Simulation summary

Within HSE06, the neutral tellurium vacancy (VTe) (next to 2 Hg and 2 Zn) in monoclinic Hg$_3$Zn$_3$Se$_4$Te$_2$ in Cm (36-atom host supercell, chemical potentials taken from the elemental phases) is found to have a formation energy E$_f$ of 1.60 eV. A (100) slab of tetragonal Sc$_3$PdO (scandium palladium oxide) in I4/mcm (6.0 Å thick film) was studied in HSE06, where its work function φ equals 2.85 eV. A zinc dopant on a platinum site (ZnPt) in rhombohedral Sr-Pt-Pd compound Sr$_2$PtPd$_3$ in R$\bar{3}$m (1 in every 4 substituted) was studied in BEEF-vdW (remark: doubtful: it includes the strain energy of another functional's geometry), where its energy of substitution equals 0.43 eV. Ta substituting for Y in YB6 in Pm-3m (1 in 4) was studied in optB88-vdW, where its density of electronic states g(E) within roughly 0.4 eV on either side of the Fermi level equals 0.176 states/eV per atom.